First-principles data

CH4 adsorption on the pristine 2×1 diamond(100) surface with symmetric dimers, coverage 0.99 per nm², intact by r²SCAN+rVV10 (remark: a lower magnetic state wasn't used) -> net Bader charge on the adsorbate -0.01 e, vacuum level shift on adsorption -0.08 eV
Ir(cyclo[CH2CHCHCHCHCH]) adsorbed on Ir(100) by rev-vdW-DF2 -> net Bader charge on the adsorbate 0.33 e, work function change on adsorption (one adsorbate per 1.19 nm²) -1.20 eV, highest harmonic wavenumber of the adsorbate 3109 cm-1
Al(CH3)3(ads) on (Al,Ni)-terminated NiAl(110) with PF3(ads) already present at 2.1 nm⁻², 0.94 nm² cell by rev-vdW-DF2 -> net Bader charge on the adsorbate -0.08 e, work function change on adsorption -0.16 eV, highest harmonic wavenumber of the adsorbate 3014 cm-1
N2H4 on Mo(321) at an initial Cp coverage of 2.4 nm⁻², 1.67 nm² cell by rev-vdW-DF2 (remark: the layer has a lower arrangement that the search missed) -> net Bader charge on the adsorbate -0.05 e, work function change on adsorption -0.21 eV, highest harmonic wavenumber of the adsorbate 3342 cm-1